Computed values

RPBE ΔSCF on r2SCAN+rVV10 geometries gives a surface Ni atom (bonded to H, 6 Al and 4 Ni, and to Si of the adsorbate; 0.1 Å above the adsorbate-free surface's top heavy atom; one of 2 alike) beside intact adsorbed SiH2Cl2 on pristine NiAl (110) facet (adsorbed at a surface density of 1.08 × 10¹⁴ per cm²) (remark: its lab check passed, but had no case like this; partly dissociated, with a bond stretched by over 18%) a Ni 2p3/2 core-level binding energy (CLBE, Fermi-level reference, aligned to one measured peak) of 853.39 eV and a ΔEB(Ni 2p3/2) relative to the substrate line of 0.52 eV.

RPBE ΔSCF on r2SCAN+rVV10 geometries predicts that a surface Ni atom (bonded to 6 Si; 2.0 Å below the surface's top heavy atom; one of 4 alike) of bare, unpassivated NiSi(010) (space group No. 62, Pnma setting, b shortest) (remark: its lab check passed, but had no case like this; the thin slab distorts; the surface is metastable, as it has a lower form; its calibration, in a metal, may not carry over) has a Ni 2p3/2 core-level binding energy (CLBE, Fermi-level reference, aligned to one measured peak) of 853.51 eV.